r²SCAN gives an O vacancy with added 2 H near the interface of orthorhombic Hf0.5Zr0.5O2(100) on amorphous SiO2 (offset 0.3 Å from interface no. 1 toward the interior of the orthorhombic Hf₀.₅Zr₀.₅O₂) (remark: one site in one model; the passivant doesn't stay bonded at the defect; the same calculation in HSE06 missed its lab check) a thermodynamic transition level (+4/+2) with respect to the valence band maximum of orthorhombic Hf₀.₅Zr₀.₅O₂ of 1.98 eV.